Crystal & Case & Theory & Remark & log₁₀ of the net reaction rate per surface site (s⁻¹) at 150 °C, side reactions ignored & log₁₀ of the net reaction rate per surface site (s⁻¹) at 250 °C, side reactions ignored & log₁₀ of the net reaction rate per surface site (s⁻¹) at 350 °C, side reactions ignored \\
\hline
a-WO$_{3}$ with 4.1 OH/nm² (W native oxide model) & reaction O-H* + Ru(tmm)(CO)3 → O-Ru(CO)3(tmm·H)* (Ru(tmm)(CO)3 = tricarbonyl(trimethylenemethane)ruthenium) at a full inhibitor layer of 3-hexyne (bound by hexyne + H* → C6H11*; 2.7 per nm²), less one molecule per cell,, surface cell area 1.46 nm², p = 10 Pa & transition-state theory on HSE06-D3(BJ)//r²SCAN+rVV10 & not checked against measurements; one patch of a glass that a learned potential made; the product can fall back, so it assumes a further step that takes 1 s; with estimated vibrations & -13.8 & -13.8 & -13.8 \\
bare W(110) slab & reaction [C4H9S]* + SiH2(NEt2)2 → NEt2* + [C4H9S]SiH2(NEt2) (SiH2(NEt2)2 = bis(diethylamino)silane) at a full inhibitor layer of butanethiol (bound by BuSH → C4H9S* + ½ H2; 6.1 per nm²), surface cell area 1.48 nm², p = 10 Pa & transition-state theory on r²SCAN+rVV10 & not checked against measurements; from a constrained structure, not a true saddle; the final products' energy is unknown; with estimated vibrations & -108.8 & -88.6 & -74.9 \\
a-HfO$_{2}$ with a surface OH coverage of 6.7 per nm² & reaction O-H* + Hf(NMe2)4 → O-Hf(NMe2)3* + HNMe2 (Hf(NMe2)4 = tetrakis(dimethylamido)hafnium) at a full inhibitor layer of imidazole (bound by imidazole + OH* → C3H3N2* + H2O; 3.3 per nm²), less one molecule per cell,, surface cell area 1.19 nm², p = 10 Pa & transition-state theory on optB88-vdW//r²SCAN+rVV10 & not checked against measurements; from a constrained structure, not a true saddle; one patch of a glass that a learned potential made; with estimated vibrations & 4.1 & 4.1 & 4.0 \\
bare Cu(111) slab & reaction [C4H9S]* + AlH3(NMe3) → H* + [C4H9S]AlH2(NMe3) (AlH3(NMe3) = trihydrido(trimethylamine)aluminium) at a full inhibitor layer of butanethiol (bound by BuSH → C4H9S* + ½ H2; 6.1 per nm²), less one molecule per cell,, surface cell area 1.48 nm², p = 10 Pa & transition-state theory on r²SCAN+rVV10 & not checked against measurements; from a constrained structure, not a true saddle; the top may be a constrained point on the way into the layer; with estimated vibrations & -0.2 & -0.3 & -0.2 \\